According to r2SCAN, AuCd-type MoIr has a volume-normalized absorption cross section of a small nanosphere in water (400–700 nm) of 6.2 μm²/μm³ and a volume-normalized absorption cross section of a small nanosphere in water (700–1350 nm) of 4.7 μm²/μm³.